First-principles data

According to HSE06, Mg₂Hg₂SeS₃ (Pm) has a V/N of 25.1 Å3/atom.

At the PBEsol+SOC level, Ti₂NbRuAl₄ (Pmmm) shows an electronic density of states near the Fermi level (within about 0.2 eV) of 0.711 states/eV per atom.

According to rMS-RPBEl, TaMo₂ (P4/mmm) has a ΔH_f of -0.16 eV atom⁻¹.

According to PBEsol, Li2B (R-3m) has a ρ × λ parallel to the c axis of 35.25 10⁻¹⁶ Ω m².